Computed values

rhombohedral LaAl$_3$Ge$_3$ (No. 148); r2SCAN; root mean square Fermi velocity: 2.36 10⁵ m/s; intraband plasma frequency for a-axis polarisation: 0.54 eV; plasma energy along the b direction: 0.54 eV; intraband plasma frequency for c-axis polarisation: 0.36 eV
β1-Ni$_3$Si; r2SCAN; root mean square Fermi velocity: 1.67 10⁵ m/s; intraband plasma frequency for a-axis polarisation: 1.97 eV; plasma energy along the b direction: 1.97 eV; intraband plasma frequency for c-axis polarisation: 1.97 eV
tetragonal Fe$_3$Co$_4$Ga (No. 123); r2SCAN; root mean square Fermi velocity: 9.09 10⁵ m/s; intraband plasma frequency for a-axis polarisation: 5.54 eV; plasma energy along the b direction: 5.54 eV; intraband plasma frequency for c-axis polarisation: 5.90 eV
tetragonal Ti$_3$PdAl$_4$ (No. 123); r2SCAN; root mean square Fermi velocity: 3.92 10⁵ m/s; intraband plasma frequency for a-axis polarisation: 4.04 eV; plasma energy along the b direction: 4.04 eV; intraband plasma frequency for c-axis polarisation: 3.70 eV
intermetallic TbNi2In (No. 51); r2SCAN; root mean square Fermi velocity: 4.29 10⁵ m/s; intraband plasma frequency for a-axis polarisation: 4.10 eV; plasma energy along the b direction: 4.29 eV; intraband plasma frequency for c-axis polarisation: 3.53 eV
orthorhombic LaFeAl$_4$ (No. 51); r2SCAN; root mean square Fermi velocity: 2.52 10⁵ m/s; intraband plasma frequency for a-axis polarisation: 2.15 eV; plasma energy along the b direction: 1.71 eV; intraband plasma frequency for c-axis polarisation: 1.37 eV
tetragonal TaCo$_2$Al$_5$ (No. 139); r2SCAN; root mean square Fermi velocity: 3.61 10⁵ m/s; intraband plasma frequency for a-axis polarisation: 1.74 eV; plasma energy along the b direction: 1.74 eV; intraband plasma frequency for c-axis polarisation: 2.00 eV
cubic NpAl$_3$ (No. 221); r2SCAN; root mean square Fermi velocity: 4.49 10⁵ m/s; intraband plasma frequency for a-axis polarisation: 3.63 eV; plasma energy along the b direction: 3.63 eV; intraband plasma frequency for c-axis polarisation: 3.63 eV
tetragonal Hf$_2$Co$_2$Ga (No. 127); r2SCAN; root mean square Fermi velocity: 2.76 10⁵ m/s
MnIr2 (Cm); r2SCAN; root mean square Fermi velocity: 3.24 10⁵ m/s; intraband plasma frequency for a-axis polarisation: 2.60 eV; plasma energy along the b direction: 4.56 eV; intraband plasma frequency for c-axis polarisation: 2.75 eV
orthorhombic Ba$_2$Ag$_5$Al$_5$ (No. 65); r2SCAN; root mean square Fermi velocity: 6.57 10⁵ m/s; intraband plasma frequency for a-axis polarisation: 4.51 eV; plasma energy along the b direction: 4.05 eV; intraband plasma frequency for c-axis polarisation: 4.18 eV
tetragonal Ni$_3$Cu$_2$Al (No. 99); r2SCAN; root mean square Fermi velocity: 3.58 10⁵ m/s; intraband plasma frequency for a-axis polarisation: 3.97 eV; plasma energy along the b direction: 3.97 eV; intraband plasma frequency for c-axis polarisation: 2.28 eV
trigonal RuIr$_2$ (No. 164); r2SCAN; root mean square Fermi velocity: 7.25 10⁵ m/s; intraband plasma frequency for a-axis polarisation: 10.07 eV; plasma energy along the b direction: 10.07 eV; intraband plasma frequency for c-axis polarisation: 8.34 eV
SrCu3Al5 (Cmcm); r2SCAN; root mean square Fermi velocity: 6.53 10⁵ m/s; intraband plasma frequency for a-axis polarisation: 5.34 eV; plasma energy along the b direction: 3.97 eV; intraband plasma frequency for c-axis polarisation: 3.60 eV
monoclinic Ni$_7$Si$_3$ (No. 12); r2SCAN; root mean square Fermi velocity: 3.34 10⁵ m/s; intraband plasma frequency for a-axis polarisation: 4.28 eV; plasma energy along the b direction: 3.75 eV; intraband plasma frequency for c-axis polarisation: 3.15 eV
orthorhombic FeGaAl (No. 47); r2SCAN; root mean square Fermi velocity: 5.17 10⁵ m/s; intraband plasma frequency for a-axis polarisation: 1.32 eV; plasma energy along the b direction: 2.08 eV; intraband plasma frequency for c-axis polarisation: 2.16 eV
cubic MnRhBe$_2$ (No. 225); r2SCAN; root mean square Fermi velocity: 7.75 10⁵ m/s; intraband plasma frequency for a-axis polarisation: 6.06 eV; plasma energy along the b direction: 6.06 eV; intraband plasma frequency for c-axis polarisation: 6.06 eV
ZrCoSi (Pnma); r2SCAN; root mean square Fermi velocity: 2.08 10⁵ m/s; intraband plasma frequency for a-axis polarisation: 1.88 eV; plasma energy along the b direction: 1.80 eV; intraband plasma frequency for c-axis polarisation: 1.86 eV
Ho3Fe2Ni7 (R-3m); r2SCAN; root mean square Fermi velocity: 1.89 10⁵ m/s; intraband plasma frequency for a-axis polarisation: 2.18 eV; plasma energy along the b direction: 2.18 eV; intraband plasma frequency for c-axis polarisation: 1.66 eV